Formula	Symmetry	Functional	Remark	Formation energy [eV atom⁻¹]
Co4Mn2Pd3	C2/m	HSE06	doubtful: it includes the strain energy of another functional's geometry	-0.21
Ag4Cr	P-1	PET-OMat-S (machine-learned potential)	-	0.19